DFT results

Q: What does HSE06 + SOC give for Ag₅PO₄Se (P4/nmm, tetragonal)?
A: The undoped Seebeck coefficient (900 K) is -178 μV/K.